Computed values

crystal & space group & case & theory & binding energy from the valence band top [eV] \\
\hline
Sn$_{2}$TiO$_{4}$ & P4$_{2}$/mbc, tetragonal & O 1s core-level photoemission & HSE & 528.45 \\